{"compound": "BaWN3", "space_group": "P1", "system": "C substituting for N (site 6 of 6), 8.33% C", "method": "PBEsol", "remark": "doubtful: the moment doesn't fit the electron count, so bands are partly filled on this k-mesh", "net spin moment of the cell [μB]": 0.667, "largest spin moment on one atom [μB]": 0.073}
{"compound": "CsAcTe2", "space_group": "R-3m", "system": "antimony at the tellurium position, 12.5% Sb", "method": "HSE06", "net spin moment of the cell [μB]": 1, "largest spin moment on one atom [μB]": 0.450}
{"compound": "lithium orthotantalate", "space_group": "I-43m", "system": "zinc at the lithium position, 1 in 12", "method": "r2SCAN+rVV10", "net spin moment of the cell [μB]": 1, "largest spin moment on one atom [μB]": 0.410}
{"compound": "MgSc6SnN8", "space_group": "P-42m", "system": "Bi substituting for Sn, 1 in 4", "method": "r2SCAN", "net spin moment of the cell [μB]": 1, "largest spin moment on one atom [μB]": 0.170}